Crystal & Symmetry & System & Theory & Remark & Result \\
\hline
PtNi & Pm$\bar{3}$m & - & GGA-PBE & - & density of states within about 0.2 eV of the Fermi level 1.672 states/eV per atom; mean Fermi velocity 3.233 10⁵ m/s \\
MoV$_{4}$N$_{5}$ & R$\bar{3}$m & - & r²SCAN & doubtful & density of states within about 0.2 eV of the Fermi level 0.822 states/eV per atom \\
NaMnF3 & Pm-3m & - & DFT-LDA & not the ground state & net magnetic moment 1.0 μB/atom \\
In4AlGaSe3S3 & Cm & - & HSE & - & calculated smallest direct gap 2.128 eV \\
InB$_{2}$N$_{3}$ & Cmc2$_{1}$ & +1.5% biaxial strain in (100), no Poisson relaxation & GGA-PBEsol & without LO-TO splitting & highest zone-center phonon frequency 1002 cm-1 \\
Ta$_{2}$HfC$_{2}$Si & P$\bar{3}$m1 & P = 5 GPa & r²SCAN & - & density of states within about 0.2 eV of the Fermi level 0.543 states/eV per atom \\
NiCoRu & I4mm & - & GGA-PBEsol & - & volume 11 Å³/atom \\
SnSi$_{3}$O$_{8}$ & Cmmm & +2.4% [100] uniaxial strain & GGA-PBEsol & - & energy relative to the unstrained cell 6.773 meV/atom; uniaxial stress, positive in tension 10.35 GPa \\
SnPtSe4 & - & sheet & HSE03 & - & calculated band gap 1.4 eV \\
wurtzite GeC & - & - & AM05 & doubtful: it includes the strain energy of another functional's geometry & energy relative to the Pm structure -345.7 meV/atom \\
In$_{5}$P$_{3}$Sb$_{2}$ & Cm & biaxially strained by +1.2% in the (001) plane & MACE-MPA-0 (machine-learned potential) & - & volume 30 Å³/atom \\
Cd3Mg4O7 & Imm2 & +1% uniaxial strain along [010], other dimensions held & mBJ & - & hole mass (harmonic mean over directions) 1.800 m_e \\
NiC$_{6}$ & P6/mmm & - & DFT-LDA & - & formation energy 0.3 eV/atom \\
CSi$_{3}$ & P3m1 & - & PET-OMAD-S (machine-learned potential) & without LO-TO splitting & highest zone-center phonon frequency 698 cm-1 \\
BiLiO$_{3}$ & R$\bar{3}$c & - & DFT-LDA & - & mean electron effective mass 0.43 m_e \\
ScVH2 & Pmmm & - & r²SCAN & doubtful: it includes the strain energy of another functional's geometry & formation energy -0.3 eV/atom \\